Calculated properties

Crystal & Symmetry & Case & Method & Result \\
\hline
europium gallium germanide (EuGaGe) & P6$_3$/mmc & - & GGA-PBEsol & electronic DOS in a window of about ±0.4 eV centered on the Fermi energy 2.074 states/eV per atom; spin polarization P close to the Fermi level 86.65 %; largest local spin magnetic moment μ$_{spin}$ 6.773 μB \\
Pd-Au-In compound Pd$_3$Au$_{12}$In & P4/mmm & $\mathrm{Fe_{Pd}}$ (site 1 of 2), 1 in every 6 substituted & GGA-PBEsol & substitution energy 1.15 eV \\